Simulation summary

When tetragonal CaRuRhP2 (space group I-4m2) is calculated with r2SCAN meta-GGA, the lightness (L*) is 76, the CIELAB a* is -6, the color parameter b* is 6 and the C* is 9.